r²SCAN gives Zn₄HgCdMg₂Te₈ in Amm2, no. 38 a formation energy per atom of -0.63 eV atom⁻¹.
r²SCAN predicts that Ta substituting for Pt in PtN2 in Pa-3 (1 in 8) has a total spin magnetic moment of the cell of 0.994 μ_B and a highest spin magnetic moment among all atomic sites of 0.581 μ_B.
r2SCAN+D3(BJ) gives the (001) surface of TaNb2O6 in P42/mnm (13.1 Å film) a work function of 3.14 eV.
N12 gives a Li-on-Cu substitution in SnZnCu₂Se₄ in I4̄2m, no. 121 (1 in 10) a ΔE_sub of -1.46 eV.
GGA-PBEsol gives a (110) film of HfTiCu (about 11 Å thick, with Au for the outermost Cu) a mean nearest-neighbour (NN) spacing of 2.696 Å, a thickness t measured between outermost atomic centres of 8.704 Å and a first-neighbor distance from a substitutional site to the film's host atoms of 2.664 Å.
r²SCAN predicts that a Sr-on-Ba substitution in CoBaSO in P2₁/m, no. 11 (1 in 8) has a total spin magnetic moment of the cell of 0.000 μ_B and a highest spin magnetic moment among all atomic sites of 2.276 μ_B.
r²SCAN gives Ni₆W₇ in R3̄m, no. 166 a density of states N(E) averaged over approximately EF ± 0.4 eV of 0.919 states/eV per atom.
MACE-MPA-0 (machine-learned potential) gives Pd substituting for Ge in alpha-cristobalite GeO2 in P41212 (1 in 8) a ΔE_sub of 6.61 eV.